Simulation summary

Task: estimate the r²SCAN result for the monoclinic AuO (0 0 1) surface [C2/c, No. 15] (film thickness 5.1 Å).
Answer: E_vac − E_CBM 6.02 eV

Task: estimate the HSE result for the orthorhombic LiGdO2 (1 0 0) surface [Pnma, No. 62] (film thickness 11.3 Å).
Answer: E_vac − E_CBM 2.02 eV

Q: What does MACE-MPA-0 (machine-learned potential) give for the ilmenite-type zinc metastannate (11-20) surface [R-3, No. 148] (film thickness 10.6 Å)?
A: The γ_surf is 1.08 J/m2.

Q: What does r²SCAN+rVV10 give for lithium-site zinc in orthorhombic LiScTi2O6 [Pmc2_1, No. 26] (1/4 substitution)?
A: The total spin moment per cell is 1 μ_B and the highest spin magnetic moment among all atomic sites is 0.144 μ_B.

Q: What does HSE give for trigonal MgYAl4 [P-3m1, No. 164]?
A: The calculated E_gap is 0.00 eV.

Task: estimate the SevenNet-l3i5 (machine-learned potential) result for a neutral selenium antisite on the scandium site (next to 4 As and 2 Se) in tetragonal Sc2AsSe [P4/mmm, No. 123] (32-atom cell, chemical potentials of the pure elements).
Answer: E_form 4.11 eV

Task: estimate the HSE result for a neutral silver antisite on the gold site (next to 8 Ag and 4 Au) in tetragonal Au3Ag2 [P4/m, No. 83] (30-atom supercell, Au-rich conditions) (remark: doubtful: it includes the strain energy of another functional's geometry).
Answer: E_form 0.20 eV

Task: estimate the r²SCAN result for oxygen-site bromine (3-fold site) in orthorhombic ordered Sn0.5Si0.5O2 [Cmmm, No. 65] (1/16 substitution).
Answer: substitution energy 6.34 eV

Q: What does PET-MAD-S 1.6 (machine-learned potential) give for tetragonal BaLaS2F [P4/nmm, No. 129]?
A: The compression modulus is 51 GPa.

Q: What does HSE give for monoclinic GeSbTe3 [P2_1/m, No. 11] (remark: doubtful: it includes the strain energy of another functional's geometry)?
A: The formation energy is -0.05 eV/atom.

Task: estimate the r²SCAN result for platinum-site iron in triclinic Ca3PtZn3 [P-1, No. 2] (1/4 substitution).
Answer: substitution energy 3.19 eV

Task: estimate the GGA-PBEsol result for a neutral copper antisite on the palladium site (site 2 of 7) in orthorhombic Pd14CuBi [Amm2, No. 38] (supercell of 32 atoms).
Answer: N(E) within ~0.4 eV of EF 1.261 states/eV per atom

Task: estimate the r²SCAN+D3(BJ) result for rhombohedral CaBiO3 [R3, No. 146].
Answer: formation energy -2.07 eV/atom

Q: What does vdW-DF3-opt1 give for the tetragonal Mg4Zr5 (1 0 0) surface [I4/mmm, No. 139] (film thickness 18.8 Å) (remark: doubtful: it includes the strain energy of another functional's geometry)?
A: The γ_surf is 1.62 J/m2.

Q: What does GGA-PBEsol give for monoclinic ordered Na0.25Li0.75N3 [C2/m, No. 12] (remark: doubtful: the cell isn't fully relaxed)?
A: The mean atomic volume is 11.5 Å3/atom.

Task: estimate the DSH result for PbGe2F6 [C2/m].
Answer: calculated largest gap near EF 5.831 eV and calculated energy separation between the highest filled and lowest empty states 5.831 eV